Calculated properties

Crystal	System	Functional	Remark	Direct non-radiative multiphonon capture cross-section for electrons at room temperature, defect initially in charge state -1 [cm²]
m-hafnium(IV) oxide	Ti dopant on a Hf site paired with N at an interstitial site (Ti_Hf–N_i), total spin moment of 0 μB in the -1 charge state and 1 μB in the -2 charge state, with a metastable structure in the -2 charge state	r²SCAN + one-dimensional multiphonon theory with HSE06 coupling	one charge is never the lowest (negative U); one vibration describes it poorly; such values missed their lab check badly, and real capture can be far faster	1e-16